Computed values

formula & case & theory & remark & Arrhenius-form activation energy for release of the gaseous product from the surface at 250 °C [eV] & lg(A/s⁻¹), desorption of the gaseous product, T = 250 °C & log10 of the first-order rate constant for desorption of the gaseous product in s⁻¹ at 250 °C \\
\hline
aminated m-HfO$_2$(001) with 3.8 bridging NH$_2$/nm² and 3.8 bridging OH/nm² & reaction N-H* + MoO2Cl2 → N-MoO2Cl* + HCl, in-plane cell area 1.06 nm², pressure of the gas 10 Pa & transition-state theory on r²SCAN+rVV10 & not checked against measurements; the slab has a lower form & 0.58 & 15.7 & 10.0 \\